Computed values

| compound | symmetry | system | theory | result |
|---|---|---|---|---|
| HfTiAu<sub>2</sub> | #99 | - | r²SCAN | lowest zone-center optical phonon frequency (negative if imaginary) 96.22 1/cm |
| Ba<sub>3</sub>PdAs<sub>4</sub> | #71 | - | GGA-PBEsol | enthalpy of formation -0.9 eV atom⁻¹ |
| HfTi2GeO8 | Cmm2 | - | HSE06+BSE | binding energy E<sub>b</sub> of the lowest-energy direct exciton 0.417 eV; index of refraction n at a wavelength of 589 nm accounting for electron-hole attraction 2.393 |
| Sc<sub>6</sub>As<sub>3</sub>TeSe<sub>2</sub> | #12 | - | PET-MAD-S 1.6 (machine-learned potential) | bulk modulus K 77 GPa |
| Cu<sub>2</sub>Al<sub>3</sub> | #164 | - | r2SCAN+SOC | enthalpy of formation -0.2 eV atom⁻¹ |
| Cd<sub>2</sub>GeSe<sub>4</sub> | #82 | - | RS-DDH | calculated electronic band gap 2.0 eV |
| Zr3NiO | Cmcm | +2% biaxial strain in the (001) plane, other dimensions held | HISS | D(E) averaged from about 0.2 eV below to about 0.2 eV above E<sub>F</sub> 0.452 states/eV per atom; strain energy 15.71 meV/atom; average in-plane stress (σ<sub>xx</sub> + σ<sub>yy</sub>)/2 (tensile > 0) 7.615 GPa |
| Zn<sub>3</sub>SeTe<sub>2</sub> | #119 | - | Stillinger-Weber (force field) | Hill shear modulus 27.22 GPa; VRH Young's modulus 71.87 GPa; C11 108.9 GPa; C12 42.86 GPa; C13 51.52 GPa; C33 90.74 GPa |